Within r²SCAN-D4/SMD//B3LYP-D4, the aqueous cleavage of the Si-Si bond of SiH(SiH3)2-SiH3 (a cluster model of silicon) by HF2⁻ (6 further explicit waters, etchant at 1 mol/L, associative path) (remark: this method missed its lab check; rough, as its top isn't a saddle) is found to have a Δ‡G at 25 °C (greatest increase from the reactants or any preceding local minimum) of 136.6 kJ mol⁻¹ and a log10 of the Eyring rate constant per bond (s⁻¹) at 25 °C and 1 M etchant of -11.1.
The ligand transfer F* + Si(CH3)3(NMe2) → NMe2* + SiF(CH3)3, which hands NMe2 to a top Hf atom (originally bonded to 6 F) on (100) facet of HfF4 (1.52 nm² cell) was studied in rev-vdW-DF2//r²SCAN+rVV10 (remark: not checked against measurements), where its adsorption energy of the unreacted molecule (negative = exothermic) equals -1.45 eV, its reaction energy from the separated reactants to the separated products equals -0.27 eV, its energy of the adsorbed products relative to the separated reactants, before desorption equals -0.85 eV and its E_des(product) equals 0.58 eV.
Within harmonic transition-state theory on optB88-vdW//rev-vdW-DF2, adsorbed Rh(acac)(CO)2 → adsorbed Rh(CO)2 + adsorbed acac on Rh(111) pre-covered by C2H5 at 5.1 nm⁻² (1.57 nm² cell, acac: acetylacetonate) (remark: the same calculation in rev-vdW-DF2 missed its lab check on clean surfaces' barriers; the barrier may be too high, as the path starts above the reactants' lowest state; a lower path may have been missed; may be too fast, as any rise to the separated fragments isn't counted) is found to have a log10 of the forward rate constant in s⁻¹ at 200 °C of -12.3, a log10 of the forward rate constant in s⁻¹ at 300 °C of -8.1, a log10 of the forward rate constant in s⁻¹ at 400 °C of -5.1 and a log10 of the reactive sticking coefficient at 300 °C, neglecting site blocking by the layer of -13.5.
An O atom (bonded to 1 In and 2 Ga at 1.84 to 2.17 Å) in a-InGaO (In:Ga = 1:5) (defect-free, quenched sample 5) was studied in r²SCAN with semicore states (remark: such values missed their lab check; a learned potential made the glass), where its C_Q (e²qQ/h) of ¹⁷O equals 4.66 MHz.
Within r²SCAN, vanadium on the Mg site in MgO (in its lowest form at each charge) (remark: the supercell may bias an open shell's anisotropy; not checked against measurements) is found to have a formation energy sensitivity to equibiaxial tensile strain in the (001) plane for the defect with charge 0, ∂E_form/∂ε of -26 meV/% and a dE_f/dε (uniaxial stress ∥ [110], tensile ε > 0, q = 0) of -12 meV/%.
The reaction Ga-O + HBr → Ga-Br + H-O of one molecule with one Ga-O bond in amorphous Ga2O3 network (at one 2.01 Å bond picked as typical, with the attacked Ga bonded to 6 O, and the leaving O to 3 Ga at angles of 112° and 136° to the bond) was studied in PBE0-D3(BJ) on r²SCAN+rVV10 geometries (remark: the same calculation in r2SCAN+rVV10 missed its lab check on reaction energies; a learned potential made the glass; other bonds change too; the search is unsure in glasses with a metal; the molecule falls apart with no barrier; includes a lasting rearrangement of the glass), where its energy change on reaction, starting from the free gas and the gas-free glass (negative when favoured) equals 1.79 eV.
A pair made of Al on the Hf site and W on the Hf site (AlHf–WHf) in monoclinic HfO2 (space group P21/c) (charge -1, spin 1, about C1 symmetry, nucleus: Hf with 7 O at 2.03 to 2.27 Å, 3.3 Å from the atom with the most spin) was studied in HSE, where its ∫(ρ↑ − ρ↓) dV over the atom's Voronoi cell equals 0.003 electrons and its integrated d spin density inside the atomic PAW sphere equals 0.002 electrons.
Within harmonic transition-state theory on rev-vdW-DF2, the reaction H2* + I* → HI* + H* on Al-terminated Al3Ta(110) precovered with 6.5 I per nm² (1.4 nm² cell) (remark: this method missed its lab check on clean surfaces' barriers; the surface itself rearranges; the layer rearranges into a lower form than its reference; the layer has a lower arrangement that the search missed; the layer rearranges into a higher form than its reference, and a lower one may exist; only an estimate, as no saddle converged) is found to have a log10 of the reverse rate constant in s⁻¹ at 300 °C, per site at unit coverages of 2.6.